- Cd4ZnS3Se2(0 1 0) (space group Cm), 4.1 Å film: DFT (PBEsol) ionisation energy 5.89 eV
- GaAl3AsSb3 (space group P3m1), (11-20) surface, 10.7 Å film: DFT (LDA) ionisation energy 5.14 eV